Computed values

## orthorhombic HoNiSn [Pnma]
PBE results
atomic volume: 20.2 Å^3/atom

## In2AsSb [P-4m2]
r²SCAN results
min. optical phonon freq. at Γ (imag. as negative): 46.11 cm-1